First-principles data

## Cu$_{4}$Br$_{3}$Cl (P$\bar{4}$3m, no. 215)
HSEsol results
remark: doubtful: it includes the strain energy of another functional's geometry
ΔE$_{mix}$ vs. F$\bar{4}$3m CuCl and F$\bar{4}$3m CuBr: 3.303 meV/atom